Computed values

[r²SCAN] LiPu4O12 (C2/m): net spin moment with SOC = 8.49 μB per formula unit
[r²SCAN] BaNi2In (P6_3/mmc): elastic modulus c11 = 125 GPa, elastic modulus c12 = 74.9 GPa, elastic modulus c13 = 22.7 GPa, elastic modulus c33 = 84.4 GPa, elastic modulus c44 = 11.5 GPa
[r²SCAN] In3TaO7 (P-1): electron density-of-states effective mass = 0.30 m_e, 300 K effective density of conduction-band states N_C = 4.1e+18 cm^-3, energy separation between the two lowest conduction bands = 1.91 eV, valence-band hole effective mass = 2.6 m_e, density of states effective mass of holes = 5.9 m_e, effective density of states in the valence band at 300 K = 3.6e+20 cm^-3
[r²SCAN] K2(HCO3)F·H2O (P2_1/m): principal EFG component V_zz at the F site = 4.33 ×10²¹ V/m², η_Q(F) = 0.02
[r2SCAN+rVV10] BaO (baria) (P6_3/mmc): electron density-of-states effective mass = 0.43 m_e, 300 K effective density of conduction-band states N_C = 7e+18 cm^-3, energy separation between the two lowest conduction bands = 2.60 eV, valence-band hole effective mass = 1.4 m_e, density of states effective mass of holes = 3.5 m_e, effective density of states in the valence band at 300 K = 1.7e+20 cm^-3
[r2SCAN+rVV10] LiSc3I8 (R-3m): plasma frequency ω_p = 1.61 eV, Fermi velocity v_F (rms) = 3.61 ×10⁵ m/s, ρ_0λ product = 70.4 ×10⁻¹⁶ Ω m², minimum plasma frequency = 0.46 eV, maximum Drude plasma frequency = 1.95 eV, electrical resistivity times electron mean free path (ρ·λ) for transport along the best axis = 48.3 ×10⁻¹⁶ Ω m²
[r²SCAN] LaRh3P2 (C2/m): avg. Bader vol. (La) = 19.0 Å3, avg. Bader vol. (Rh) = 16.1 Å3, avg. Bader vol. (P) = 15.0 Å3
[r²SCAN] MnFeCoSi (F-43m): bare intraband plasma frequency ħω_p = 1.54 eV, lowest-energy plasmon = 21.64 eV, absorptance averaged over the solar spectrum in the opaque limit = 49 %, T_lum (film thickness 10 nm) = 25 %, average interband contribution to Im(ε) in the 800–2500 nm range = 30
[r2SCAN+U] Mn(SO4)F (C2/c): conduction-band effective mass = 0.71 m_e
[HSE] AcAuAsH (P3m1): computed band gap = 0.4 eV
[r2SCAN+rVV10] Sn2TeBr2 (R-3m): energy separation between the two highest valence bands = 1.05 eV
[r²SCAN] Y2ZrRu3 (Cmmm): real permittivity ε′ at 633 nm = -0.23, imaginary dielectric function ε_2(633 nm) = 16
[r²SCAN] Ba2MnIr3O12 (R-3m): shear modulus = 74.9 GPa, Young's modulus of elasticity = 186 GPa, Poisson's coefficient ν = 0.24, D_calc = 7.51 g/cm3, modulus of hydrostatic compression = 118 GPa, universal anisotropy index A^U = 0.08
[r2SCAN+rVV10 shifted to the HSE06 gap] Cs2PuBr6 (Fm-3m): refractive index n (λ → ∞) = 1.86, ion-clamped dielectric constant = 3.45, refractive index at a wavelength of 589 nm = 1.93, direct absorption onset at α = 1 μm⁻¹ = 2.68 eV, computed offset of the absorption onset above the band gap = 0.33 eV, direct absorption onset at α = 10 μm⁻¹ = 3.56 eV
[r2SCAN+rVV10] SnGe3Te4 (Pmn21): Sn 5s orbital occupancy per atom = 1.8, Sn 5s-band center vs. VBM (occupied states) = -6.31 eV, Sn 5p orbital occupancy per atom = 2.0, Ge 4s orbital occupancy per atom = 1.9, Ge 4s-band center vs. VBM (occupied states) = -7.59 eV, Ge 4p orbital occupancy per atom = 2.2
[r2SCAN+rVV10] Sr2MnGaTe5 (Cmc2_1): principal EFG component V_zz at the Mn site = 1.53 ×10²¹ V/m², η_Q(Mn) = 0.23, Mn quadrupolar coupling magnitude = 12.2 MHz, highest Mn NQR frequency = 3.62 MHz, principal EFG component V_zz at the Ga site = -2.51 ×10²¹ V/m², η_Q(Ga) = 0.86